β-silicon nitride, P(Si)–P(Si) complex, total magnetic moment 1 μB for q = +1 and 0 μB for q = 0, metastable configuration at q = 0; HSE (remark: one charge is never the lowest (negative U); such barriers missed their lab check, and real ones can be far lower); electron capture barrier E_b (classical, CCD, initial charge state q = +1): 0.72 eV; non-radiative electron-capture barrier by Marcus theory, starting from charge state +1: 0.30 eV; classical hole-capture energy barrier from the crossing of the configuration-coordinate curves, initial charge 0: 0.61 eV; activation barrier for capture of a hole at charge 0, Marcus model: 0.41 eV
monoclinic ZrO2 (P21/c), Ir on Zr's site, net spin 1 μB at charge 0 and 0 μB at charge -1; r²SCAN (remark: the host also self-traps holes; from an extrapolated curve; such barriers missed their lab check, and real ones can be far lower); classical hole-capture energy barrier from the crossing of the configuration-coordinate curves, initial charge -1: 0.59 eV